Simulation summary

crystal  symmetry  system  theory  remark  principal ¹¹⁵In hyperfine value (smallest in size) [MHz]  principal ¹¹⁵In hyperfine value (middle in size) [MHz]  principal ¹¹⁵In hyperfine value (largest in size) [MHz]
zincblende indium monophosphide  F4̄3m  Se incorporated on the P sublattice neighboring a vacant P site (Se_P–Va_P), charge +1, spin 1/2, about C1 symmetry, nucleus: In with 2 P at 2.62 to 2.70 Å, 1 Se at 3.10 Å and 2 In at 3.14 to 3.29 Å, 3.14 Å from the atom with the most spin  DFT-HSE06  this charge is never the stable one; the isotropic part lacks core polarization  -350  -522  -536
bixbyite diindium trioxide  -  N incorporated on the O sublattice neighboring Zn incorporated on the In sublattice (N_O–Zn_In), charge +1, spin 1/2, on the In site with 6 O at a mean 2.19 Å, about C1 symmetry, nucleus: In with 5 O at 2.09 to 2.19 Å, 3.44 Å from the atom with the most spin  DFT-HSE06  the isotropic part lacks core polarization  -6.42  -10.6  -11.4